First-principles data

r²SCAN gives the (11-20) Al4CuAg surface [No. 156] (4.2 Å thick) a vertical distance between the film's topmost and bottommost nuclei of 2.866 Å and a shortest interatomic distance of 2.368 Å.